Crystal, Space group, System, Functional, Result
Z-phase TaCrN, "P4/nmm, #129", -0.5% biaxial strain in the (100) plane, r2SCAN+SOC, density of electronic states g(E) within roughly 0.2 eV on either side of the Fermi level 0.339 states/eV per atom; energy relative to the unstrained structure 0.981 meV atom⁻¹; ⟨σ_∥⟩ (tension positive) -2.931 GPa
AuCu2Al, "Pmmm, #47", -, r2SCAN+rVV10, density of electronic states g(E) within roughly 0.2 eV on either side of the Fermi level 0.299 states/eV per atom; Fermi-surface average of v_F 9.735 10⁵ m/s
MgTiIrZn, "F-43m, #216", -, DFT (r2SCAN), "density of electronic states g(E) within roughly 0.2 eV on either side of the Fermi level 0.708 states/eV per atom; Fermi-surface average of v_F 3.409 10⁵ m/s; Drude plasma energy ħω_p averaged over directions 4.051 eV; product of resistivity and electron mean free path, averaged over directions 11.16 10⁻¹⁶ Ω m²"
LaCoC2, "Amm2, #38", -, DFT (LDA), density of electronic states g(E) within roughly 0.2 eV on either side of the Fermi level 0.397 states/eV per atom; Fermi-surface average of v_F 2.035 10⁵ m/s